DFT results

1. hexagonal cadmium hydroxybromide (space group P63mc): r2SCAN + spin-orbit coupling hole-band spin splitting 0.00 meV, magnitude of the conduction-band spin splitting 0.00 meV, conduction-band spin-splitting constant α 0.13 eV Å
2. CsSeO3F (space group P21/c): r2SCAN + spin-orbit coupling hole-band spin splitting 0.00 meV, valence-band linear Rashba/Dresselhaus spin-splitting coefficient 0.00 eV Å, magnitude of the conduction-band spin splitting 0.00 meV, conduction-band spin-splitting constant α 0.00 eV Å
3. orthorhombic Ca2LaGeS4Cl3 (space group Cmc21): r2SCAN + spin-orbit coupling hole-band spin splitting 5 meV, magnitude of the conduction-band spin splitting 0.00 meV
4. orthorhombic Ac2(CN2)NCl (space group Cmmm): r2SCAN + spin-orbit coupling hole-band spin splitting 0.00 meV, valence-band linear Rashba/Dresselhaus spin-splitting coefficient 0.00 eV Å, magnitude of the conduction-band spin splitting 0.00 meV, conduction-band spin-splitting constant α 0.00 eV Å
5. orthorhombic Bi2OSe2 (space group Ibam): r2SCAN + spin-orbit coupling hole-band spin splitting 0.00 meV, valence-band linear Rashba/Dresselhaus spin-splitting coefficient 0.00 eV Å, magnitude of the conduction-band spin splitting 0.00 meV, conduction-band spin-splitting constant α 0.00 eV Å
6. zero-dimensional perovskite Cs4SnBr6: r2SCAN + spin-orbit coupling hole-band spin splitting 0.00 meV, valence-band linear Rashba/Dresselhaus spin-splitting coefficient 0.00 eV Å, magnitude of the conduction-band spin splitting 0.00 meV, conduction-band spin-splitting constant α 0.00 eV Å
7. monoclinic potassium aluminum sulfide (K3AlS3) (space group C2/m): r2SCAN + spin-orbit coupling hole-band spin splitting 0.00 meV, valence-band linear Rashba/Dresselhaus spin-splitting coefficient 0.00 eV Å, magnitude of the conduction-band spin splitting 0.00 meV, conduction-band spin-splitting constant α 0.00 eV Å
8. monoclinic cesium thallium bromide (Cs2TlBr3) (space group C2/m): r2SCAN + spin-orbit coupling hole-band spin splitting 0.00 meV, valence-band linear Rashba/Dresselhaus spin-splitting coefficient 0.00 eV Å, magnitude of the conduction-band spin splitting 0.00 meV, conduction-band spin-splitting constant α 0.00 eV Å
9. monoclinic Na2In2TeS6 (space group C2/m): r2SCAN + spin-orbit coupling hole-band spin splitting 0.00 meV, valence-band linear Rashba/Dresselhaus spin-splitting coefficient 0.00 eV Å, magnitude of the conduction-band spin splitting 0.00 meV, conduction-band spin-splitting constant α 0.00 eV Å
10. cubic ZrIrCuSn intermetallic (space group F-43m): r2SCAN + spin-orbit coupling hole-band spin splitting 8 meV, magnitude of the conduction-band spin splitting 0.00 meV, conduction-band spin-splitting constant α 0.07 eV Å
11. rhombohedral K3(CO3)F (space group R-3c): r2SCAN + spin-orbit coupling hole-band spin splitting 0.00 meV, valence-band linear Rashba/Dresselhaus spin-splitting coefficient 0.00 eV Å, magnitude of the conduction-band spin splitting 0.00 meV, conduction-band spin-splitting constant α 0.00 eV Å
12. Hf2V2O8(SO4) (space group Cc): r2SCAN + spin-orbit coupling hole-band spin splitting 0.00 meV, magnitude of the conduction-band spin splitting 3 meV
13. Sr2BiScO6 (space group R-3): r2SCAN + spin-orbit coupling hole-band spin splitting 0.00 meV, valence-band linear Rashba/Dresselhaus spin-splitting coefficient 0.00 eV Å, magnitude of the conduction-band spin splitting 0.00 meV, conduction-band spin-splitting constant α 0.00 eV Å
14. C17H14ClNO5 (space group P-1): r2SCAN + spin-orbit coupling hole-band spin splitting 0.00 meV, valence-band linear Rashba/Dresselhaus spin-splitting coefficient 0.00 eV Å, magnitude of the conduction-band spin splitting 0.00 meV, conduction-band spin-splitting constant α 0.00 eV Å
15. monoclinic KNaSi2O5 (space group P21/c): r2SCAN + spin-orbit coupling hole-band spin splitting 0.00 meV, valence-band linear Rashba/Dresselhaus spin-splitting coefficient 0.00 eV Å, magnitude of the conduction-band spin splitting 0.00 meV, conduction-band spin-splitting constant α 0.00 eV Å
16. hexagonal barium silver antimonide (BaAgSb) (space group P63/mmc): r2SCAN + spin-orbit coupling hole-band spin splitting 0.00 meV, valence-band linear Rashba/Dresselhaus spin-splitting coefficient 0.00 eV Å, magnitude of the conduction-band spin splitting 0.00 meV, conduction-band spin-splitting constant α 0.00 eV Å
17. monoclinic potassium cyanamide (space group C2/m): r2SCAN + spin-orbit coupling hole-band spin splitting 0.00 meV, valence-band linear Rashba/Dresselhaus spin-splitting coefficient 0.00 eV Å, magnitude of the conduction-band spin splitting 0.00 meV, conduction-band spin-splitting constant α 0.00 eV Å
18. monoclinic lithium yttrium bismuth sulfide (Li3YBi2S6) (space group C2/m): r2SCAN + spin-orbit coupling hole-band spin splitting 0.00 meV, valence-band linear Rashba/Dresselhaus spin-splitting coefficient 0.00 eV Å, magnitude of the conduction-band spin splitting 0.00 meV, conduction-band spin-splitting constant α 0.00 eV Å
19. triclinic C9H16B10O (space group P-1): r2SCAN + spin-orbit coupling hole-band spin splitting 0.00 meV, valence-band linear Rashba/Dresselhaus spin-splitting coefficient 0.00 eV Å, magnitude of the conduction-band spin splitting 0.00 meV, conduction-band spin-splitting constant α 0.00 eV Å
20. monoclinic sodium magnesium thorium telluride (Na2MgThTe4) (space group P2/m): r2SCAN + spin-orbit coupling hole-band spin splitting 0.00 meV, valence-band linear Rashba/Dresselhaus spin-splitting coefficient 0.00 eV Å, magnitude of the conduction-band spin splitting 0.00 meV, conduction-band spin-splitting constant α 0.00 eV Å
21. orthorhombic potassium metavanadate (space group Pbcm): r2SCAN + spin-orbit coupling hole-band spin splitting 0.00 meV, valence-band linear Rashba/Dresselhaus spin-splitting coefficient 0.00 eV Å, magnitude of the conduction-band spin splitting 0.00 meV, conduction-band spin-splitting constant α 0.00 eV Å
22. monoclinic C32H20Co2N2O8 (space group C2/m): r2SCAN + spin-orbit coupling hole-band spin splitting 0.00 meV, valence-band linear Rashba/Dresselhaus spin-splitting coefficient 0.00 eV Å, magnitude of the conduction-band spin splitting 0.00 meV, conduction-band spin-splitting constant α 0.00 eV Å
23. C14H12AgN3O5 (space group P-1): r2SCAN + spin-orbit coupling hole-band spin splitting 0.00 meV, valence-band linear Rashba/Dresselhaus spin-splitting coefficient 0.00 eV Å, magnitude of the conduction-band spin splitting 0.00 meV, conduction-band spin-splitting constant α 0.00 eV Å
24. triclinic HgGeS3 (space group P-1): r2SCAN + spin-orbit coupling hole-band spin splitting 0.00 meV, valence-band linear Rashba/Dresselhaus spin-splitting coefficient 0.00 eV Å, magnitude of the conduction-band spin splitting 0.00 meV, conduction-band spin-splitting constant α 0.00 eV Å
25. spinel zirconium(IV) nitride: r2SCAN + spin-orbit coupling hole-band spin splitting 0.00 meV, valence-band linear Rashba/Dresselhaus spin-splitting coefficient 0.00 eV Å, magnitude of the conduction-band spin splitting 0.00 meV, conduction-band spin-splitting constant α 0.00 eV Å
26. tetragonal cesium thallium lanthanum oxide (Cs2TlLaO4) (space group I-4): r2SCAN + spin-orbit coupling hole-band spin splitting 97 meV, magnitude of the conduction-band spin splitting 0.00 meV
27. RbAcTiS4 (space group P21/m): r2SCAN + spin-orbit coupling hole-band spin splitting 0.00 meV, valence-band linear Rashba/Dresselhaus spin-splitting coefficient 0.00 eV Å, magnitude of the conduction-band spin splitting 0.00 meV, conduction-band spin-splitting constant α 0.00 eV Å
28. orthorhombic barium cadmium oxide (BaCd2O3) (space group Pmmn): r2SCAN + spin-orbit coupling hole-band spin splitting 0.00 meV, valence-band linear Rashba/Dresselhaus spin-splitting coefficient 0.00 eV Å, magnitude of the conduction-band spin splitting 0.00 meV, conduction-band spin-splitting constant α 0.00 eV Å
29. C7H6N2O8 (space group C2): r2SCAN + spin-orbit coupling hole-band spin splitting 0.00 meV, magnitude of the conduction-band spin splitting 1 meV
30. K4Pd(PO4)2 (space group C2/m): r2SCAN + spin-orbit coupling hole-band spin splitting 0.00 meV, valence-band linear Rashba/Dresselhaus spin-splitting coefficient 0.00 eV Å, magnitude of the conduction-band spin splitting 0.00 meV, conduction-band spin-splitting constant α 0.00 eV Å
31. triclinic C4H7ON (space group P-1): r2SCAN + spin-orbit coupling hole-band spin splitting 0.00 meV, valence-band linear Rashba/Dresselhaus spin-splitting coefficient 0.00 eV Å, magnitude of the conduction-band spin splitting 0.00 meV, conduction-band spin-splitting constant α 0.00 eV Å
32. trigonal rubidium copper rhodium bromide (Rb2CuRhBr6) (space group P-3m1): r2SCAN + spin-orbit coupling hole-band spin splitting 0.00 meV, valence-band linear Rashba/Dresselhaus spin-splitting coefficient 0.00 eV Å, magnitude of the conduction-band spin splitting 0.00 meV, conduction-band spin-splitting constant α 0.00 eV Å